DFT results

[HSE06 ΔSCF on r2SCAN+rVV10 geometries] AlN(10-10) (clean surface), C atom (bonded to 3 H and In) of intact adsorbed InMe3, 1.08 nm⁻² coverage (remark: its lab check passed, but had no case like this; partly dissociated, with a bond stretched by over 18%; at best metastable, as a reacted form is lower): core-level C 1s binding energy (from the vacuum level of the adsorbate-free surface, calibrated to one measured line) = 289.20 eV
[PBEsol (partly with r2SCAN force constants) + T-matrix and Boltzmann transport] 4H-silicon carbide, Ag-for-Si substitution (Ag_Si), 4H crystal, h site of the Si sublattice, uncharged defects, spin 2S = 3, n_def = 1×10²⁰ cm⁻³, mean over all directions (remark: the same calculation in r2SCAN missed its lab check; leaves out scattering by the defect's spin or reorientation; from a small supercell, whose images affect the defect strongly): reduction of the lattice thermal conductivity at 300 K = 65 %, added thermal resistivity at 300 K = 4.3 m K/kW
[r2SCAN+rVV10] amorphous Al2O3 film surface with an areal OH density of 7.2/nm², reaction SiMe2(nOct)(NMe2) → SiMe2(nOct)* + NMe2* (SiMe2(nOct)(NMe2) = (dimethylamino)dimethyl(octyl)silane), 2.22 nm² surface unit cell (remark: one patch of a glass that a learned potential made; the slab has a lower form): Bader charge of the reacting O atom at the transition state = -1.55 e, Bader charge of the reacting Al atom at the transition state = 2.56 e, Bader charge of the reacting Si atom at the transition state = 2.95 e, Bader charge of the reacting N atom at the transition state = -1.48 e
[DFT (r2SCAN)] amorphous InGaZnO4, O atom (bonded to 1 In, 1 Ga and 2 Zn; 3.32 Å from the defect) at an O vacancy (charge 0; the missing O was bonded to 3 In and 1 Ga; nearest metals Ga at 1.4 Å, In at 1.9 Å, In at 2.2 Å, In at 2.6 Å and Ga at 3.4 Å) (remark: such values missed their lab check; a learned potential made the glass): quadrupole coupling C_Q of ¹⁷O = -2.83 MHz, field-gradient asymmetry η = 0.78
[ωB97M-V//ωB97X-D3(BJ)] gas-phase dissociative electron attachment e⁻ + SnMe3(tBu) → SnMe3 + tBu⁻ (remark: not checked against measurements): thermochemical threshold energy at 0 K = 2.73 eV
[ωB97M-V//ωB97X-D3(BJ)] gas-phase dissociative ionization e⁻ + Ru(CO)(CNMe) → Ru(CNMe)⁺ + CO + 2 e⁻, CNMe: methyl isocyanide (remark: not checked against measurements; unsure, as CCSD(T) disagrees; a ground state's spin is unsure): thermochemical threshold energy at 0 K = 7.77 eV
[PBEsol on HSE06 geometries] silicon, S–C defect pair (S_Si–C_i), charge +1, spin 1/2, about Cs symmetry, nucleus: Si with 4 Si at 2.35 to 2.36 Å, 3.37 Å from the atom with the most spin, mean of 2 alike (remark: another electronic state than HSE06's): net spin on the atom (in its Voronoi cell) = 0.014 electrons
[ωB97M-V/SMD//B3LYP-D4 with no outer waters and a literature proton hydration energy] aqueous half-reaction [Cu(OH)(H2O)5]⁺ + e⁻ ⇌ [Cu(OH)(H2O)] + 4 H2O (remark: this method missed its lab check; the method's mean absolute error on like measurements is 0.49 V): standard reduction potential vs SHE = 0.60 V